[DFT-r2SCAN] cubic AuAl₂ intermetallic (Fm-3m), Ar at a vacancy trap on the Au sublattice, Ar at a site neighboring 8 Al: vibrational energy ħω of Ar in the fixed host (lowest of three modes) = 16 meV, vibrational energy ħω of Ar in the fixed host (middle of three modes) = 16 meV, vibrational energy ħω of Ar in the fixed host (highest of three modes) = 18 meV
[DFT-r2SCAN] cubic ZrN (zirconium nitride) (Fm-3m), Arᵢ diffusion, in its equilibrium configuration Ar kicks out a host N and occupies its site, at the rate-limiting transition state for 3D diffusion, Ar coordinated by 4 N and 6 Zr, host N displaced off-lattice: vibrational energy ħω of Ar in the fixed host (lowest of three modes) = 33 meV, vibrational energy ħω of Ar in the fixed host (middle of three modes) = 34 meV, vibrational energy ħω of Ar in the fixed host (highest of three modes) = 38 meV